* HfIr6Sn in P4/mmm: r²SCAN enthalpy of formation -0.46 eV per atom
* MoMgF6 in P-31c: PBEsol enthalpy of formation -2.81 eV per atom
* Ni2Pd3Ba in P6/mmm: PBEsol enthalpy of formation -0.18 eV per atom
* Bi5InSr2 in Cmmm: rVV10 enthalpy of formation -0.43 eV per atom
* MgNa2GeS4 in I-42m: PBEsol+D3 enthalpy of formation -1.10 eV per atom
* Ga2Fe3Ti in P4/mmm: PET-OMat-S (machine-learned potential) enthalpy of formation -0.21 eV per atom
* SrSnS3 in Pm-3m: PBEsol enthalpy of formation -0.85 eV per atom
* ZrCaN2 in Imma: PET-OMAD-S (machine-learned potential) enthalpy of formation -1.57 eV per atom
* Au2W in P6/mmm: MACE-MPA-0 (machine-learned potential) enthalpy of formation 0.51 eV per atom
* ZrW2S2Se4 in P3m1: r2SCAN+D3(BJ) enthalpy of formation -0.87 eV per atom
* Pb5MgSe2Te4 in P3m1: r²SCAN enthalpy of formation -0.52 eV per atom
* ZnNi2IrSc4 in R-3m: vdW-DF-C09 (remark: doubtful: it includes the strain energy of another functional's geometry) enthalpy of formation -0.63 eV per atom